Computed values

Within optB88-vdW on rev-vdW-DF2 geometries, an ordered monolayer of the phosphonic acid C6H7O3P (R-PO(OH)2 → RPO3H* + H*, R = phenyl, H* on a surface anion) on clean (111) facet of Cu2O (3.23 molecules per square nanometre, with 1 in the computational cell) (remark: not checked against measurements; a non-stoichiometric surface may be more stable; includes a rearrangement of the surface) is found to have a reaction energy per molecule (from the uncoated surface and the gas, negative if favourable) of -2.73 eV.
An ordered monolayer of the thiol C12H23F3S (R-SH → RS* + H*, R = 12,12,12-trifluorododecyl, H* on a surface anion) on bare monoclinic HfO2(-111) (2.29 molecules per nm², 1 per cell) was studied in optB88-vdW on rev-vdW-DF2 geometries (remark: not checked against measurements), where its reaction energy per molecule (from the uncoated surface and the gas, negative if favourable) equals -2.97 eV.
An ordered monolayer of the thiol C4H10S (R-SH → RS* + H*, R = butyl, H* on a surface anion) on bare rutile TiO2(110) (3.49 molecules per nm², 2 per cell) was studied in r2SCAN+rVV10 on rev-vdW-DF2 geometries (remark: not checked against measurements; sensitive to the slab's thickness; protons moved, so the layer isn't quite the equation's product), where its reaction energy per molecule (from the uncoated surface and the gas, negative if favourable) equals -1.28 eV.
Within rev-vdW-DF2, an ordered monolayer of the carboxylic acid C5H10O2 (R-COOH → RCOO* + ½ H2, R = butyl) on bare Cu(100) (5.26 molecules per nm², 2 per cell) (remark: not checked against measurements) is found to have a reaction energy per molecule (from the uncoated surface and the gas, negative if favourable) of -1.20 eV, a reaction energy per area (from the uncoated surface and the gas, negative if favourable) of -6.3 eV/nm² and a work function of the uncoated surface of 4.81 eV.